Simulation summary

Formula; Symmetry; Theory; 400–700 nm absorption cross section per volume of a sphere in water in the small-particle limit [μm²/μm³]; 700–1350 nm absorption cross section per volume of a sphere in water in the small-particle limit [μm²/μm³]
Ge2 Mg2 Ru1; C2/m, No. 12; r²SCAN; 14; 7.0
La1 Ni1 P2 Ru1; I-4m2, No. 119; r²SCAN; 18; 6.2
Au2 Hf1 Pd1; Pmmn, No. 59; r²SCAN; 13; 7.0
In1 Pd15 Sc4; P4/mmm, No. 123; r²SCAN; 9.8; 5.9
MgPd7As2; I4/mmm; r²SCAN; 18; 5.0
MnCoRuAl; F-43m; r²SCAN; 9.3; 4.5
Ca3 Li2 N6; Pmma, No. 51; r²SCAN; 53; 8.8
Cu6Au5In; Cmmm; r²SCAN; 29; 0.97